{"compound": "substitutional N on the Te site in freestanding 2H-MoTe2 monolayer", "method": "DFT-HSE06", "remark": "a lower bound, as the guest's own compounds aren't counted; not checked against measurements", "formation energy in charge state 0, Mo-rich conditions, with N in equilibrium with N2 gas [eV]": 0.77, "formation energy in charge state 0, Te-rich conditions, with N in equilibrium with N2 gas [eV]": 1.27}
{"compound": "substitutional niobium on the tungsten sublattice of an unsupported 2H-WSe2 monolayer at 2% tensile biaxial strain", "method": "DFT-HSE06", "remark": "not checked against measurements", "formation energy of the neutral defect, referenced to bcc Nb and bcc W [eV]": -1.04}
{"compound": "free-standing 2H-MoS2 monolayer containing Y_Mo beside V_S", "method": "DFT-HSE06", "remark": "not checked against measurements", "formation energy when neutral (from hcp Y, bcc Mo and α-S) [eV]": 3.45}
{"compound": "O adatom on freestanding 1L-WS2 (2H, biaxial strain ε = +4%)", "method": "DFT-HSE06", "remark": "not checked against measurements", "neutral defect formation energy referenced to O2 gas [eV]": -0.30}